Crystal, Symmetry, Case, Method, Computed band gap [eV]
Sr2Ni4GeSi, P-3m1, "(10-10) surface, 7.0 Å film", HISS, 0.00
trigonal GaAl3S4F4, P3m1, -, HSE06+D3, 4.98